[r2SCAN+rVV10] a 5-atom Cu cluster on bare IrO2(110), lowest flat-lying form (remark: may include a change of the surface itself; the thin slab distorts): shortest Cu-Cu bond length in the cluster = 2.41 Å, nearest-neighbour distance to surface O = 1.92 Å, Bader charge transfer from the cluster to the support (positive when the cluster loses electrons) = 2.05 e, net spin magnetization of the cluster by Hirshfeld partitioning = 0.0 μ_B, E_adh, frozen free-cluster reference (positive = bound) = 11.92 eV